When a Ga atom (bonded to 4 O; 3.65 Å from the defect) at an O vacancy holding one H (charge -1; as H on metal; the missing O was bonded to 1 In and 2 Ga; nearest metals Ga at 1.6 Å, Ga at 2.0 Å, In at 2.2 Å, Ga at 3.3 Å and Ga at 3.3 Å) in amorphous oxide of In and Ga in the atomic ratio 1:5 is calculated with r²SCAN (remark: not checked against measurements; a learned potential made the glass; metals trap two of the electrons, and in HSE06 such forms are almost never as stable as charge +1; without the cell's charged background, about 0.2 eV higher per unit of positive charge; with the core hole its sign may differ), the initial-state gallium 1s core-electron binding energy minus its mean value in the film without defects is -0.03 eV and the initial-state ΔBE(Ga 1s) vs. the same atom without the defect is -0.01 eV. We ran r²SCAN on a Ga atom (bonded to 4 O; 3.62 Å from the defect) at an O vacancy holding one H (charge +1; as H on metal; the missing O was bonded to 3 Ga; nearest metals Ga at 1.9 Å, Ga at 2.0 Å, Ga at 2.4 Å, Ga at 2.8 Å and Ga at 3.6 Å) in amorphous Ga<sub>2</sub>O<sub>3</sub> (remark: not checked against measurements; a learned potential made the glass; without the cell's charged background, about 0.2 eV higher per unit of positive charge; with the core hole its sign may differ) and found that its initial-state gallium 1s core-electron binding energy minus its mean value in the film without defects is -0.03 eV and its initial-state ΔBE(Ga 1s) vs. the same atom without the defect is 0.10 eV.